DFT (r2SCAN) run on Rh6MgAs4 (P-6m2), (11-20) slab, RhAs-terminated, with Rh beneath finished: direction-averaged surface stress (tensile positive) = 1.7 N/m
DFT (r2SCAN) run on LaCrS3 (Pnma), (001) surface, ending in S over La finished: direction-averaged surface stress (tensile positive) = 0.2 N/m
r²SCAN+rVV10 run on SnCaP (P4/nmm), (100) slab, terminated by a half-occupied layer of SnCaP, with SnCaP beneath finished: direction-averaged surface stress (tensile positive) = 0.5 N/m
DFT (r2SCAN) run on Sn2Zr5C3 (R-3m), (01-12) slab, Sn-terminated, with Zr, Zr, C and ZrC beneath finished: direction-averaged surface stress (tensile positive) = 1.6 N/m
DFT (r2SCAN) run on Heusler TiCo2Ge, (100) slab, terminated by a half-occupied layer of Co, with TiGe beneath finished: direction-averaged surface stress (tensile positive) = 2.9 N/m
DFT (r2SCAN) run on Pd2TmSi2 (I4/mmm), (103) slab, Pd-terminated, with Si beneath finished: direction-averaged surface stress (tensile positive) = 1.2 N/m
DFT (r2SCAN) run on CuLaBaS3 (Pnma), (101) slab, S-terminated, with S beneath finished: direction-averaged surface stress (tensile positive) = 0.0 N/m
DFT (r2SCAN) run on Co2HoGe2 (I4/mmm), (001) slab, terminated by a half-occupied layer of Ho, with Ge beneath finished: direction-averaged surface stress (tensile positive) = 0.4 N/m
DFT (r2SCAN) run on PbU (I4_1/amd), (112) slab, PbU-terminated, with PbU beneath finished: direction-averaged surface stress (tensile positive) = 0.2 N/m
r²SCAN+rVV10 run on ordered Mg0.4Cd0.2Zn0.4Te (I-4m2), (1110) slab, Mg2CdZn2Te5-terminated, with Mg2CdZn2Te5 beneath finished: direction-averaged surface stress (tensile positive) = 0.2 N/m
r²SCAN+rVV10 run on Sc4Te5Se (C2/m), (100) surface, ending in ScTe2 over Sc2TeSe finished: direction-averaged surface stress (tensile positive) = 0.0 N/m
r²SCAN+rVV10 run on Pb6S5 (C2/m), (10-1) slab, Pb6S5-terminated, with Pb6S5 beneath finished: direction-averaged surface stress (tensile positive) = -0.2 N/m
DFT (r2SCAN) run on HgCu2SiSeS3 (Cm), (010) slab, Cu-terminated, with S beneath finished: direction-averaged surface stress (tensile positive) = -0.1 N/m
DFT (r2SCAN) run on SrPdIn2 (Cmcm), (010) surface, ending in Sr over 2 In finished: direction-averaged surface stress (tensile positive) = 0.4 N/m
r²SCAN+rVV10 run on LaSe2 (P2_1/c), (100) slab, Se-terminated, with La beneath finished: direction-averaged surface stress (tensile positive) = 2.1 N/m
DFT (r2SCAN) run on UPb2CaO6 (P2_1/c), (10-1) slab, O-terminated, with O beneath finished: direction-averaged surface stress (tensile positive) = 0.2 N/m
DFT (r2SCAN) run on Sc5MgN6 (C2/m), (10-1) slab, Sc5MgN6-terminated, with Sc5MgN6 beneath finished: direction-averaged surface stress (tensile positive) = 3.4 N/m
DFT (r2SCAN) run on NiAs-type CoSe, (10-10) slab, Se-terminated, with 2 Co beneath finished: direction-averaged surface stress (tensile positive) = 2.2 N/m
DFT (r2SCAN) run on BaCu2As2 (I4/mmm), (101) surface, ending in As over Cu finished: direction-averaged surface stress (tensile positive) = 1.4 N/m
DFT (r2SCAN) run on CdK6O4 (P6_3mc), (10-10) slab, K-terminated, with 2 K beneath finished: direction-averaged surface stress (tensile positive) = 0.2 N/m
DFT (r2SCAN) run on SnRhTm (P-62m), (10-10) slab, terminated by a half-occupied layer of SnRhTm, with Sn beneath finished: direction-averaged surface stress (tensile positive) = 1.0 N/m
DFT (r2SCAN) run on RhBiGeO6 (P-31c), (0001) slab, terminated by a half-occupied layer of Bi, with 3 O beneath finished: direction-averaged surface stress (tensile positive) = -0.5 N/m
DFT (r2SCAN) run on AlAuY (Pnma), (101) slab, Y2Au-terminated, with Al beneath finished: direction-averaged surface stress (tensile positive) = 0.3 N/m
DFT (r2SCAN) run on ordered ScSe0.75S0.25 (Cmmm), (110) slab, terminated by a half-occupied layer of Se, with 2 Sc beneath finished: direction-averaged surface stress (tensile positive) = 1.5 N/m